First-principles data

Task: estimate the ωB97X-D3(BJ) result for the first-order saddle point on the gas-phase protolysis pathway from Zr(OH)<sub>3</sub>Cl + H<sub>2</sub>O to Zr(OH)<sub>4</sub> + HCl (on the singlet potential energy surface).
Answer: abs(ν<sub>imag</sub>) 236 cm-1 and net charge of the first reactant fragment from Hirshfeld population analysis 0.03 e

Task: estimate the r2SCAN result for C on As's site next to Sn on Ga's site in zinc-blende GaAs (F-43m) (in its lowest form at each charge).
Answer: algebraically smallest eigenvalue of P<sub>ij</sub>, the elastic dipole tensor, in the 0 charge state (positive if the crystal expands) -7.6 eV, P<sub>2</sub> (q = 0), elastic dipole tensor eigenvalue with P<sub>1</sub> ≤ P<sub>2</sub> ≤ P<sub>3</sub> (positive for expansion) -7.6 eV and largest principal value of the elastic dipole tensor in charge state 0 (positive for lattice expansion) -6.7 eV

Task: estimate the ωB97M-V//r2SCAN+rVV10 result for the etch step *ZrBr + HBr(g) → *ZrBr-Br + H (on 1 O), where Br is shared with Zr (HBr splitting its H-Br bond; once the site has reacted with 1 HBr) on bare monoclinic ZrO2(-111) (1.33 nm² cell) (remark: not checked against measurements; a barrierless path may exist; a higher saddle may lie on the way; the saddle covers only a later part of the step).
Answer: activation barrier from an intermediate 0.30 eV and transition state energy with respect to the separated reactants -0.39 eV

Q: What does PBEsol ΔSCF on r2SCAN+rVV10 geometries give for an O atom (in CH3AlClO3; bonded to O and C; accepting an H bond from O) of the adsorbed product of the step O-AlMeCl* + O3 → O-AlCl(CH2-OOOH)* (earlier: AlMe2Cl monomer binds at O-H and loses Me as CH4) on hydroxylated α-Al<sub>2</sub>O<sub>3</sub>(0001) termination with 15.3 μ-OH/nm² (areal coverage of 0.73 per square nanometer) (remark: its lab check passed, but had no case like this; the product may have lower forms)?
A: The binding energy E<sub>b</sub> of the oxygen 1s level with respect to the vacuum level of the surface without adsorbates (calibrated to one measured line) is 537.68 eV and the ΔBE(O 1s) vs. the substrate peak is 3.34 eV.